DFT results

When an O vacancy with one H 2.1 Å away (charge 0; as H on metal; the missing O was bonded to 1 In, 1 Ga and 2 Zn; the metals nearest to the vacant site are Zn at 1.6 Å, Zn at 1.9 Å, In at 2.2 Å, Ga at 3.0 Å and Ga at 3.5 Å) in amorphous mixed oxide of indium, gallium and zinc in the atomic proportions 1:1:2 is calculated with LAK on r2SCAN geometries (remark: not checked against measurements; a learned potential made the glass; it may ionize in a larger cell; this form is never the stable one in HSE06), the square root of the second central moment of the full EPR spectrum due to In, Ga and H hyperfine interactions is 17.4 mT, the rms EPR linewidth ΔB_rms (whole pattern, In, Ga and H hyperfine structure, top-contributing nucleus left out) is 12.0 mT and the spin participation ratio (as a fraction of a cell of about 160 atoms) is 0.069.
When conversion of the ring species cyclo[CCCH₂CHCHCHCHCH]* to cyclo[CCCH₂CHCCHCHCH]* with release of H* onto Rh(100) is calculated with harmonic transition-state theory on rev-vdW-DF2 (remark: this method missed its lab check on barriers), the log10 k_fwd (s⁻¹) at 200 °C is 8.8, the log10 k_fwd (s⁻¹) at 300 °C is 9.5, the log10 k_fwd (s⁻¹) at 400 °C is 10.1 and the log₁₀(k_−1/s⁻¹), reverse step, per site with θ = 1 for each reacting adsorbate, T = 300 °C is 8.4.
We ran HSE06 on a magnesium substitutional on silicon paired with a vanadium substitutional on silicon in 4H-CSi (4H polytype, charge 0, spin 1/2, on the hexagonal site of Si and the quasi-cubic site of Si, about C1 symmetry, nucleus: Mg with 4 C at 2.06 to 2.16 Å, part of the defect, 2.16 Å from the atom with the most spin) and found that its e²qQ/h for ²⁵Mg is -12.8 MHz, its electric field gradient asymmetry parameter is 0.72, its spin density integrated over the atom's Voronoi cell is 0.049 electrons, its s-orbital spin population in the atom's PAW sphere is -0.003 electrons, its spin-up minus spin-down p occupation in the atom's PAW sphere is 0.017 electrons and its integrated d spin density inside the atomic PAW sphere is 0.007 electrons.
When gaseous As(NEtMe)2(OH) (name: bis(ethylmethylamino)(hydroxy)arsine) is calculated with ωB97M-V without VV10//ωB97X-D3(BJ) (remark: not checked against measurements), the static isotropic electronic polarizability α_iso is 19.3 Å3.
We ran r2SCAN on r2SCAN+rVV10 geometries on a surface Ir atom (bonded to 9 Ir, and to Ir of the adsorbate; 1.2 Å below the adsorbate-free surface's top heavy atom; one of 3 alike) beside intact adsorbed (1,3-cyclohexadiene)(methylcyclopentadienyl)iridium on (2×2)-O_fcc/Ir(111) at θ_O = 0.25 (surface coverage 0.98 nm⁻²) (remark: partly dissociated, with a bond stretched by over 18%; a bond of the surface opens) and found that its atoms-in-molecules (AIM) charge on Ir in the ground state is -0.07 e, its QTAIM charge of Ir in the presence of the core hole, including the hole's charge is -0.23 e and its highest minus lowest initial-state Ir 4f7/2 core-level shift (CLS) among like atoms is 0.18 eV.
We ran r2SCAN with half a core hole on an O atom (of a hydroxyl; neighbours Ga at 1.89 Å (which has 5 O), Ga at 1.90 Å (5 O); H at 1.004 Å; 1.0 Å from the defect) at interstitial H (charge +1; as a hydroxyl; nearest metals Zn at 2.4 Å, Ga at 2.6 Å, Ga at 2.6 Å, Zn at 2.8 Å and Zn at 2.8 Å) in amorphous Ga-Zn oxide (Ga:Zn = 5:1) (remark: such values missed their lab check; a learned potential made the glass) and found that its ΔE_onset (O K-edge XAS, relative to the same atom without the defect) is 1.83 eV and its E_centroid(with defect) − E_centroid(without defect) for the same atom's O K-edge absorption is 1.49 eV.
When a slab model of the orthorhombic Pca21 HfO₂ (011) surface (free-standing, 8 cation layers) (polar axis ∥ c, H₂O adsorbed on both sides (1 per side per 37 Å² cell), the positive side losing 1 H⁺ per cell to the negative side) is calculated with PBEsol on r2SCAN+rVV10 geometries (remark: not checked against measurements; the bare film is only metastable), the E_ads(H₂O) per cell vs. the bare slab (negative = favourable) is -4.421 eV.
When HI adsorbed on Mo(110) precovered with 2.9 (CH3)3CN per nm² (1.75 nm² cell) is calculated with rev-vdW-DF2 (remark: this method missed its lab check on clean surfaces), the adsorption energy (negative values indicate binding) is -0.65 eV.
We ran r2SCAN on a pair of substitutional Mn and Ti atoms on the Al sublattice of Al in Fm3̄m, no. 225 (spin-up/spin-down pair at r = 4.91 Å, sites 4.88 Å apart in the undistorted lattice, 2 matrix atoms neighbouring both, periodic cell of 108 sites) (remark: this method missed its lab check on indium's pairs in Cu and Ag; may not be converged with the k-mesh) and found that its pair binding energy (positive when binding is favorable) is 0.032 eV.
We ran rev-vdW-DF2 on SiCl₂OH* on Si-terminated Mo₅Si₃(110) and found that its adsorbate net charge from Bader charge analysis is -0.37 e, its work-function difference between the surface with and without the adsorbate, one adsorbate per 1.01 nm² is 0.24 eV and its highest harmonic wavenumber of the adsorbate is 3589 cm⁻¹.
When a 5-atom Nb cluster on bare MgO(100) (unreacted with the surface) is calculated with rev-vdW-DF2 (remark: the same calculation in r2SCAN+rVV10 missed its lab check; the flat form isn't level), the total energy difference, heaped or upright configuration minus flat-lying configuration is -0.99 eV.
We ran r2SCAN molecular dynamics on the recoil ejection of Ti from the surface of TiN (100) (bare starting surface, added oxygen coverage 11.2 nm⁻²) (outward kick perpendicular to the surface on the Ti atom (1 Ti-N plus 4 Ti-O surface bonds, 0.42 Å below the top atom), 0.71 nm² supercell at 0 K, one trajectory after 23.52 eV recoil) and found that its magnetization integrated over the atomic spheres of the Ti at 5.61 fs is 0.00 μB, its magnetization integrated over the atomic spheres of the Ti at 11.52 fs is 0.67 μB, its magnetization integrated over the atomic spheres of the Ti at 16.82 fs is 0.92 μB, its magnetization integrated over the atomic spheres of the Ti at 24.06 fs is 1.53 μB, its magnetization integrated over the atomic spheres of the Ti at 32.76 fs is 1.86 μB and its magnetization integrated over the atomic spheres of the Ti at 41.44 fs is 2.08 μB.
When the reaction TiI4* + Si* → TiI3* + SiI* on Si/Ti-terminated C54-TiSi2(131) (axes a < b < c) is calculated with harmonic transition-state theory on RPBE//rev-vdW-DF2 (remark: a lower path, on which other bonds change too, may exist), the log10(k_f/s⁻¹) at 200 °C, per site at unit coverages is -1.9, the log10(k_f/s⁻¹) at 300 °C, per site at unit coverages is 0.6, the log10(k_f/s⁻¹) at 400 °C, per site at unit coverages is 2.4 and the log₁₀(k_−1/s⁻¹), reverse step, per site with θ = 1 for each reacting adsorbate, T = 300 °C is -2.5.
When an O atom (bonded to 1 Ga and 2 Zn; 3.12 Å from the defect) at an O vacancy (charge +2; the missing O was bonded to 1 Ga and 3 Zn; nearest metals Ga at 2.0 Å, Zn at 2.1 Å, Zn at 2.6 Å, Zn at 2.7 Å and Ga at 3.2 Å) in amorphous GaZnO_x (Ga/Zn = 1/5) is calculated with HSE06 on r2SCAN geometries (remark: such values missed their lab check; a learned potential made the glass; the sign means little, as η is near 1), the C_Q (e²qQ/h) of ¹⁷O is 2.78 MHz.
We ran r2SCAN+rVV10 on a shorted capacitor of monoclinic (P21/c) Hf₀.₅Zr₀.₅O₂ (001) between O-ended IrO₂(100) electrodes (8 cation planes thick, ordered alloy, clamped to the polar phase's lattice, twofold axis a along the polar phase's long axis, rutile IrO2 strained to fit the film, abrupt single-domain model, at the wider of its two interfaces) (remark: not checked against measurements; the film reconstructed here) and found that its distance between the film's outermost cation plane and the first electrode plane is 1.81 Å, its buckling of the first electrode layer is 0.55 Å, its σ_Bader (electrode half next to the interface) is -1.36 e/nm², its mean QTAIM charge of the outermost O atoms in the film is -1.16 e and its maximum height of the film's O atoms above its outermost cation plane is 1.22 Å.
We ran ωB97M-V//ωB97X-D3(BJ) on the reactant complex of the gas-phase protolysis Ir(cod)Cp + HCl → Ir(cod)Cl + CpH (singlet; cod: 1,5-cyclooctadiene) (remark: not checked against measurements) and found that its enthalpy minus the summed enthalpies of the isolated reactants, all at 298 K is -30.6 kJ/mol.
When gaseous S(OH)(OtBu)⁻ (doublet, rearranged, anion of: (tert-butoxo)(hydroxo)sulfur) is calculated with ωB97X-D3(BJ), the S Hirshfeld charge is -0.35 e and the S Hirshfeld spin population is 0.63.
When an O atom (bonded to 2 Ga and 1 Zn at 1.86 to 1.99 Å) in amorphous GaZnO_x (Ga/Zn = 2/1) (quenched structure 5, no defects) is calculated with HSE06 on r2SCAN geometries (remark: such values missed their lab check; a learned potential made the glass), the C_Q (e²qQ/h) of ¹⁷O is 3.44 MHz.
When the gas-phase ligand exchange ScBr3 + GeH4 → ScHBr2 + GeH3Br is calculated with collision-limit rate theory on PW6B95-D3(BJ)//ωB97X-D3(BJ) (remark: not checked against measurements; no saddle was found, and the real rate may be far lower), the upper bound on log10(k_∞/cm³ molecule⁻¹ s⁻¹) at 100 °C is -28.9, the upper bound on log10(k_∞/cm³ molecule⁻¹ s⁻¹) at 200 °C is -24.3, the upper bound on log10(k_∞/cm³ molecule⁻¹ s⁻¹) at 300 °C is -21.3 and the upper bound on log10(k_∞/cm³ molecule⁻¹ s⁻¹) at 400 °C is -19.2.
We ran r2SCAN on an In atom (bonded to 6 O at 2.08 to 2.30 Å) in amorphous In-Zn oxide (In:Zn = 2:1) (defect-free, quenched sample 3) (remark: such values missed their lab check, which had only other elements; a learned potential made the glass) and found that its quadrupole coupling constant C_Q of ¹¹⁵In is -167 MHz and its quadrupolar asymmetry parameter η_Q is 0.57.
When a Ni adatom on Au(111) is calculated with transition-state theory on RPBE with r2SCAN+rVV10's prefactor (remark: the same calculation in r2SCAN+rVV10 missed its lab check on barriers; only a scale, as the barrier is under 3 kT), the hopping rate per path in the easiest direction at 250 °C is 2.7e+11 s⁻¹ and the hopping rate per path in the easiest direction at 400 °C is 4.7e+11 s⁻¹.
We ran r2SCAN on r2SCAN+rVV10 geometries on intact adsorbed Si(OEt)4 on bare Cu(111) slab (surface coverage 0.67 nm⁻²) and found that its work function with the adsorbate present is 3.40 eV.
We ran r2SCAN on an iron substitutional on vanadium (Fe_V) in NV₂ in P3̄1m, no. 162 (remark: not checked against measurements) and found that its dissolution energy of Fe with elemental bulk Fe and V as reference states is 1.83 eV.
We ran RPBE on diffusion of Cu along the coincidence interface between Al(111) and Ti-terminated TiN(111) (near-coincidence 13:12 cell, rotated through 16.1°, TiN layer under -1.7% and -1.7% in-plane strain) (remark: the same calculation in r2SCAN missed its lab check; an idealized interface) and found that its [1̄01] diffusion activation energy, migration plus any defect formation is 0.99 eV, its [12̄1] diffusion activation energy, migration plus any defect formation is 0.99 eV, its activation energy difference relative to bulk diffusion, along the easiest direction is -0.15 eV and its ΔQ + E_seg for the direction of lowest activation energy, with ΔQ = Q_gb − Q_bulk is -0.28 eV.